Computed values

When monoclinic Ba3S4I2 (C2/c) is calculated with r²SCAN+rVV10 with HSE06 band edges (remark: only lower bounds), the p type limit above valence band is -0.22 eV and the n type limit below conduction band is 1.26 eV.
When CaBi2Ta2O9 (Cmc21) is calculated with r²SCAN with HSE06 band edges, the p type limit above valence band is 1.38 eV and the n type limit below conduction band is 1.07 eV.
When monoclinic Sr2TaN3 (C2/c) is calculated with r²SCAN with HSE06 band edges (remark: only lower bounds), the p type limit above valence band is 0.54 eV and the n type limit below conduction band is -0.24 eV.
When spinel CdSc2Se4 is calculated with r²SCAN+rVV10 with HSE06 band edges, the p type limit above valence band is -0.20 eV and the n type limit below conduction band is -0.57 eV.